Computed values

α-cristobalite SiO2(101) with 4.9 single silanols per nm², band of the O-H stretch of hydrogen-bonded OH bonded to Si (the lower in wavenumber of 2 such; one mode per cell) at the reacting site before the step O-Hf(C5H5)(NMe2)2* → O-HfH(C5H5)(NMe2)* + MeN=CH2 (earlier: HfCp(NMe2)3 binds at O-H and loses NMe2 as HNMe2), 1.6 nm² cell
functional: PBEsol
remark: not checked against measurements
infrared intensity (per cell, field normal to the surface): 830 km/mol

hydroxylated α-Al₂O₃(0001) surface (15.3 bridging OH nm⁻²), reaction OH* + aniline → NHPh* + H2O (surface group's replacement), 1.37 nm² slab cell
functional: RPBE//r²SCAN+rVV10
remark: not checked against measurements; the product isn't quite the equation's
reaction energy (from the separated reactants to the separated products): 2.41 eV
reaction energy (from the separated reactants to the adsorbed products, before desorption): 1.93 eV
desorption energy of the gaseous product: 0.48 eV

nickel monosilicide (NiSi) (No. 62), vacancies created by randomly removing Ni atoms, concentration 24% on the nickel sublattice, 12.0 per 100 sites overall, frozen ions, orientationally averaged
functional: r²SCAN + Kubo-Greenwood on PBEsol geometries
remark: not checked against measurements; a cell changed shape, which a film might not allow
residual resistivity: 98.7 μΩ cm
residual resistivity per defect concentration: 8.2 μΩ cm per % of sites

amorphous HfO₂ surface with an F coverage of 6.7 nm⁻², ligand transfer F* + Si(CH3)4 → CH3* + SiF(CH3)3, which hands CH3 to a top Hf atom (originally bonded to 5 F and 1 O), lateral cell area of 1.19 nm²
functional: HSE06-D3(BJ)//r²SCAN+rVV10
remark: not checked against measurements; one patch of a glass that a learned potential made; the surface is metastable, as it has a lower form
adsorption energy before reaction (negative if bound): -0.83 eV
reaction energy (from the separated reactants to the separated products): 0.64 eV
reaction energy (from the separated reactants to the adsorbed products, before desorption): 0.21 eV
desorption energy of the gaseous product: 0.44 eV

Si(100) 2×1 with both atoms of every dimer bearing one H, after 3.4 HF per nm² have adsorbed, reaction HF(g) → HF(surface, split or whole), lateral cell area of 1.18 nm²
functional: r²SCAN+rVV10
remark: this method missed its lab check on metals; a rebuilt layer, which a real surface needn't reach
mean reaction energy (from zero up to this coverage): -1.37 eV
mean reaction energy (from 2.5 per nm² up to this coverage): -1.35 eV

amorphous Y₂O₃ with one added Al atom, charge q = +3, average of all cells
functional: r2SCAN
remark: not checked against measurements; a learned potential made the glass; may be too low, as a lower state was found
barrier to migrate 10 Å from its lowest site: 3.81 eV

InGaZnO₄ in the amorphous phase, O atom (bonded to 1 In and 3 Zn; 2.53 Å from the defect) at an O vacancy (charge +2; the missing O was bonded to 2 In, 1 Ga and 1 Zn; nearest metals In at 2.3 Å, Zn at 2.4 Å, In at 2.5 Å, Ga at 2.8 Å and Zn at 3.3 Å)
functional: r2SCAN
remark: such values missed their lab check; a learned potential made the glass
quadrupole coupling C_Q of ¹⁷O: 2.06 MHz
field-gradient asymmetry η: 0.78

2H-molybdenum disulfide, ruthenium interstitial
functional: r²SCAN+rVV10 with HSE06 band edges
remark: a lower state may be missing; less sure for a partly filled d or f shell
transition level above valence band (+2/0): 0.41 eV
transition level below conduction band (+2/0): 1.07 eV
transition level above valence band (0/-1): 0.82 eV
transition level below conduction band (0/-1): 0.66 eV

reaction Mo(acac)3(g) + 1/4 Al(CH3)3(g) → Mo(s) + 1/4 Al(acac)(CH3)2(g) + 5/2 CH3CHCHC(CH3)O(g) + 3/2 CO2(g), acac: acetylacetonate
functional: ωB97M(2) with measured sublimation enthalpies
remark: the same calculation in ωB97M-V missed its lab check
reaction enthalpy at 298 K: 1.01 eV

Ru(0001) with a quarter monolayer of atomic oxygen adsorbed at hcp hollows in a (2×2) arrangement, C atom (bonded to 2 H, C and Ru; one of 2 alike) of intact adsorbed tricarbonyl(2,3-dimethylbutadiene)ruthenium, at a coverage of 0.99/nm²
functional: PBEsol ΔSCF on r²SCAN+rVV10 geometries
remark: not checked against measurements; at best metastable, as a reacted form is lower
core-level C 1s binding-energy shift (relative to C bonded to 2 H, C and Ru in gaseous Ru(dmbd)(CO)3, after adding the adsorbate-free surface's work function): -0.83 eV

β-silicon nitride (No. 176), platinum interstitial, minimum-energy configuration at every charge state
functional: r2SCAN
remark: not checked against measurements
relaxation volume (charge 0): 3.7 Å³
slope of the formation energy with tensile biaxial strain in the (001) plane (charge 0): -61 meV/%
slope of the formation energy with tensile strain under uniaxial stress along [100] (charge 0): -18 meV/%

gold (Au) (No. 225), substitutional indium atom
functional: PBEsol
remark: this method missed its lab check
change in formation energy at a hydrostatic volume change of -1.5%: 56 meV
change in formation energy at a hydrostatic volume change of +1.5%: -55 meV
change in formation energy at -2% biaxial strain in the (111) plane: 17 meV
change in formation energy at +2% biaxial strain in the (111) plane: -72 meV
change in formation energy at -1% strain under uniaxial stress along [100]: -2 meV
change in formation energy at +1% strain under uniaxial stress along [100]: -6 meV

HfO₂ in the tetragonal P42/nmc phase with 6.25% cerium substitution on the cation sublattice, coherent with the (111) plane of the polar phase at 0% biaxial strain, in its own most stable orientation, one SQS supercell (Hf₃₀Ce₂O₆₄)
functional: PBEsol
remark: not checked against measurements
shortest edge of the pseudocubic cell: 5.065 Å
middle edge of the pseudocubic cell: 5.071 Å
longest edge of the pseudocubic cell: 5.191 Å

non-crystalline TiO₂ with 4.1 surface OH groups per square nanometer, reaction [C5H7O2]* + MoCl5 → Cl* + [C5H7O2]MoCl4* at a full inhibitor layer of acetylacetone (enol) (bound by Hacac + OH* → C5H7O2* + H2O; 2.0 per nm²), lateral cell area 1.46 nm², under 10 Pa of gas
functional: transition-state theory on HSE06-D3(BJ)//r²SCAN+rVV10
remark: not checked against measurements; from a constrained structure, not a true saddle; in the adsorbed product the ligand only bridges to the surface; one patch of a glass that a learned potential made; the constraint may raise the top; the product can fall back, so it assumes a further step that takes 1 s; with estimated vibrations
log10 of the net rate per site in s⁻¹, ignoring competing reactions (250 °C): -2.9
log10 of the net rate per site in s⁻¹, ignoring competing reactions (400 °C): -5.4
log10 of the net rate per site in s⁻¹, ignoring competing reactions (550 °C): -7.0

Co/Si-terminated CoSi₂(110) with adsorbed CH₃
functional: rev-vdW-DF2
remark: this method missed its lab check
adsorption energy (negative if bound): -2.29 eV
formation energy (against CH4(g) and H2(g)): 0.17 eV

CH3N(C)CH3 adsorbed on Al/Ni-terminated NiAl(110)
functional: RPBE//rev-vdW-DF2
remark: the same calculation in rev-vdW-DF2 missed its lab check
formation energy (against CH4(g), NH3(g) and H2(g)): 4.46 eV

substrate-free HfO₂ film 6 cation layers thick, cut parallel to the (-111) plane of the monoclinic P21/c crystal, no surface passivation, In incorporated on Hf sites of the second cation layer from the top, 2 per 44 Å² cell along with 1 oxygen vacancy
functional: r²SCAN+rVV10
remark: not checked against measurements
solution energy (taking up bixbyite In2O3 and giving off monoclinic HfO2): 1.004 eV per In
change on doping in the vacuum-level step (face near the dopants minus far face): 0.08 eV

Ga₂O₃ in the amorphous phase, Ga atom (bonded to 6 O; 3.88 Å from the defect) at an O vacancy holding one H (charge -1; as H on metal; the missing O was bonded to 3 Ga; nearest metals Ga at 1.6 Å, Ga at 1.6 Å, Ga at 2.1 Å, Ga at 3.3 Å and Ga at 3.4 Å)
functional: r2SCAN
remark: not checked against measurements; a learned potential made the glass; metals trap two of the electrons, and in HSE06 such forms are almost never as stable as charge +1; without the cell's charged background, about 0.2 eV higher per unit of positive charge; with the core hole its sign may differ
initial-state Ga 1s binding-energy shift (relative to its element's mean in the defect-free film): -0.64 eV
initial-state Ga 1s binding-energy shift (relative to the same atom without the defect): -0.14 eV

Cu (Fm-3m), Si on Cu's site at the coherent twin boundary on (111)
functional: r2SCAN
remark: this method missed its lab check
change in the fault energy per 1% of sites (estimated for a dilute random solution): -4.9 mJ/m²

H-terminated 4H-SiC(11-20), reaction H(g) + H* → H2(g) (abstraction by a radical) at a surface Si atom, 1.07 nm² slab cell
functional: r²SCAN+rVV10
zero-point correction to the reaction energy (from the separated reactants to the separated products): 0.03 eV

HF/m-ZrO₂(-111), hydroxylated (terminal OH: 2.3 nm⁻², bridging OH: 2.3 nm⁻², H₂O: 2.3 nm⁻²), coverage 0.75 per nm², reacted: split into F (on Zr) and H (on O), 1 F-H bond opened
functional: r²SCAN+rVV10
remark: not checked against measurements; other products may be lower
reactive adsorption energy from the gas (negative if exothermic): -1.77 eV

gaseous NiClBr, name: bromochloronickel
functional: CCSD(T)//ωB97X-D3(BJ)
remark: not checked against measurements; a ground state's spin is unsure
adiabatic ionization energy: 10.84 eV

free-standing (100) slab of polar orthorhombic (Pca21) HfO₂ with 6 cation layers, polar axis c, 1×2 cell, bare, doped with 2 Gd for Hf and 1 O vacancy per 51 Å² cell, dopants in the middle layers
functional: PBEsol on r²SCAN+rVV10 geometries
remark: not checked against measurements; the doped film is only metastable
solution energy (taking up bixbyite Gd2O3 and giving off monoclinic HfO2): 0.664 eV per Gd
magnitude of the change on doping in the vacuum-level step: 0.40 eV

Al/Rh-terminated RhAl(110) with adsorbed Rh(CH₂CHCH₂)
functional: RPBE//rev-vdW-DF2
remark: the same calculation in rev-vdW-DF2 missed its lab check
formation energy (against Rh(s), CH4(g) and H2(g)): 3.54 eV

OH + bare wurtzite ZnO(10-10) system, molecular adsorption, coverage 0.75 nm⁻²
functional: r²SCAN+rVV10
remark: a self-trapped state could be lower; the gap nearly closes, so it's sensitive to the cell and method
nonlocal dispersion term of the adsorption energy: -0.09 eV
zero-point energy change on adsorption: 0.14 eV
highest harmonic wavenumber of the adsorbate: 3831 cm-1